First-principles data

* Pt2Al3 [P-3m1], (0001) surface, 15.7 Å film: GGA-PBE mean NN distance 2.555 angstrom, geometric slab thickness excluding atomic radii 14.02 angstrom, smallest interatomic separation 2.489 angstrom
* CuSn3O4 [Pmm2], sheet, 2 layers: r2SCAN+rVV10 average DOS within approximately ±0.2 eV of the Fermi level 0.202 states/eV per atom
* Hf2ScN3 [Immm]: r2SCAN meta-GGA (remark: doubtful: it includes the strain energy of another functional's geometry) heat of formation -2.1 eV/atom
* PdPtSbBi [P3m1], (11-20) surface, 8.4 Å film: GGA-PBEsol mean NN distance 2.664 angstrom, geometric slab thickness excluding atomic radii 6.859 angstrom, smallest interatomic separation 2.605 angstrom
* Ru2P [Fm-3m]: r2SCAN meta-GGA heat of formation -0.4 eV/atom
* AlBN2 [P3m1], (11-20) surface, 8.6 Å film: GGA-PBE surface energy σ 0.8 J m⁻²
* (110)-oriented beta-LiPb surface, 17.6 Å thick film: GGA-PBE calculated bandgap 0.0 eV
* (11-20)-oriented ordered In0.5Ga0.5P surface [P3m1], 6.0 Å thick film: r2SCAN+D3(BJ) electron affinity 4.4 eV
* Tl2O, N substituting for O in a sheet, 1 in 12: r2SCANh+D4 VBM depth below vacuum 5.1 eV
* TiGe2O6 [C2]: r2SCAN+rVV10 (remark: doubtful: it includes the strain energy of another functional's geometry) E_mix (ref. GeO2 and TiO2, both P3221) -0.042 meV/atom
* L10 PdNi [P4/mmm], (110) surface, 7.5 Å film: r2SCAN+rVV10 (remark: doubtful: it includes the strain energy of another functional's geometry) surface energy σ 2.2 J m⁻²
* (101)-oriented RbAu4In2 surface [I4/mcm], 15.1 Å thick film: GGA-PBEsol surface energy σ 0.7 J m⁻²
* SnGeSb4Te8 [Cm]: PBE+D3(BJ) average interlayer distance d 13.64 angstrom
* La2NiSi3 [P-6m2]: DFT-LDA unit cell dimension a 4.025 angstrom, unit-cell edge length c 8.510 angstrom, crystallographic density Dx 5.852 g cm⁻³, mean NN distance 2.584 angstrom, smallest interatomic separation 2.324 angstrom
* NiAl [R-3m], Fe atom occupying a Ni lattice site (FeNi), biaxial ε∥ = +1.6% in (0001) ({111} in cubic indices), 1/16 substitution: SevenNet-l3i5 (machine-learned potential) ΔE_sub 0.4 eV
* (100)-oriented α-Nb2C surface [Pnma], 10.9 Å thick film: GGA-PBEsol surface energy σ 3.4 J m⁻²